At the DFT-PBEsol level, TiTaNb2N4 (space group P3m1) shows a lowest Γ-point phonon frequency excluding acoustic modes (imaginary reported as negative) of 95.48 1/cm.